Simulation summary

## ZrNb2Fe5 (R3m), element: Nb
r2SCAN, with a core hole results
average Nb 3d5/2 binding energy (core-hole method): 202.88 eV
maximum Nb 3d5/2 BE difference between sites: 0.61 eV